First-principles data

monoclinic GST (space group #8) was studied in RPBE (remark: doubtful: it includes the strain energy of another functional's geometry), where its heat of formation equals -0.06 eV per atom. In the lab, Ge2Sb2Te5 (layered tetradymite-like, P-3m1) shows a formation enthalpy of -96.16 kJ/mol (298 K, silver-saturated, extrapolated from 455-505 K, EMF of galvanic cells).